Computed values

At the DFT (r2SCAN) level, I bound to a monovacancy in tungsten (Pm3̄n) (energetically most favorable W site, I adjacent to 14 W) shows a minimum I-W distance of 2.58 angstrom and an I offset from the closest perfect-lattice W position (a vacancy) of 0.00 angstrom.